First-principles data

1. Pb2SnI6 (P3m1, No. 156), +1.5% isotropic strain within the (0001) plane: MS2 (remark: doubtful) direction-averaged hole mass m_h (harmonic mean) 1.356 mₑ
2. W4S5Se3 (P3m1), -1.5% biaxial strain in the (0001) plane: PBE+D3(BJ) average electron effective mass 0.48 mₑ
3. ordered Cd0.75Zn0.25Te0.5Se0.5 (Pm, No. 6), (001) plane strained biaxially by -2.25%, remaining dimensions unchanged: PBEsol nearest-neighbor distance averaged over all atoms 2.549 Å, shortest bond length from Se to its first coordination sphere 2.411 Å, longest Se bond length in the first coordination shell 2.620 Å
4. Ta2TiVSi4 (P2/m, No. 10): PET-OMat-S (machine-learned potential) (remark: without LO-TO splitting) maximum zone-center phonon frequency (no LO-TO splitting) 397 cm^-1
5. NaBaZrBiO6 (P42/mmc, No. 131): MACE-MPA-0 (machine-learned potential) ΔE_f -2.3 eV per atom
6. germanium disulphide, two-dimensional (2D) nanosheet: PBE ionization energy 5.7 eV
7. silicon(IV) sulfide (P6222, No. 180): LDA calculated direct band gap 2.015 eV
8. Cd6S3Te2Se (P31m, No. 157): Stillinger-Weber (force field) lowest optical phonon frequency at Γ (imaginary shown as negative) 75.43 cm^-1
9. GaSb, sheet: LDA (remark: doubtful) density of states within about 0.2 eV of the Fermi energy 0.125 states/eV per atom
10. CoPtAgAl (F-43m, No. 216), at the lattice parameters of RuPtAgAl: AM05 density of states within about 0.2 eV of the Fermi energy 0.992 states/eV per atom, mean magnitude of the group velocity on the Fermi surface 2.985 10⁵ m/s, spin polarisation of the electronic states near the Fermi level -51.21 %, largest atomic spin magnetic moment 0.969 μ_B
11. L12 Fe3Ga (Pm-3m, No. 221): PBE magnetic moment 1.7 Bohr magnetons per atom
12. K3Sb (P63/mmc), at 4.5 GPa: PET-OMAD-S (machine-learned potential) (remark: without LO-TO splitting) maximum zone-center phonon frequency (no LO-TO splitting) 182 cm^-1
13. Sn2SbBr (P-6m2, No. 187): r²SCAN bulk modulus 36 GPa
14. K4MoPtF12 (R-3m, No. 166): HSE06 calculated band gap 2.3 eV
15. stannous sulfide, two-dimensional (2D) nanosheet: PW91 electron affinity χ 3.2 eV
16. CsB2C6 (Amm2, No. 38), -0.8% uniaxial strain parallel to [010]: PET-OMat-S (machine-learned potential) volume per atom 16 Å3/atom